Simulation summary

crystal & symmetry & system & theory & remark & result \\
\hline
Ga4PAs2Sb & Cm & (010) surface, 8.2 Å film & PBE & - & CBM depth below vacuum 3.9 eV \\
B2 RuAl(110) & - & 8.5-Å-thick slab & PBEsol & - & workfunction 4.8 eV \\
monoclinic InGa2AlSbAs3 & Cm, No. 8 & - & r2SCAN & - & hole effective mass m_h* harmonically averaged over directions 0.109 m₀; excess enthalpy over a mechanical mixture of Cm InGa2AlSb4 and Cm InGa2AlAs4 19.59 meV atom⁻¹ \\
L12 TaCo3(111) & Pm-3m, No. 221 & 10.5-Å-thick slab & PBE & - & workfunction 4.9 eV \\
orthorhombic Ba2SnTiO6 & Amm2, No. 38 & neutral vacancy on the O sublattice (V_O) (next to 1 Sn and 1 Ti), 30-site supercell, all Δμ = 0 relative to the elemental phases & MACE-MPA-0+D3(BJ) (machine-learned potential) & - & formation energy 4.2 eV \\
zinc-blende InAs & - & neutral vacancy on the As sublattice (V_As), periodic cell with 32 atoms & PBEsol & doubtful & total spin moment per cell 0.263 Bohr magnetons; maximum atom-resolved spin moment 0.010 Bohr magnetons \\
RbAuCl3 & C2/m & - & PET-OMat-S+D3(BJ) (machine-learned potential) & - & heat of formation -1.3 eV/atom \\
MgZnSe2 & P3m1 & (11-20) surface, 6.1 Å film & AM05 & - & VBM depth below vacuum 6.0 eV \\